With rev-vdW-DF2, we obtain for H2 adsorbed on Si-terminated tetragonal WSi2(112) precovered with 9.6 Cl per nm² (1.24 nm² cell) (remark: a stray imaginary mode, so a lower structure may lie near; the surface itself rearranges; the layer rearranges into a lower form than its reference; the search may have missed a lower arrangement of the layer; may include a further rebuilding of the surface) a d(H–H) in the adsorbate of 0.75 Å.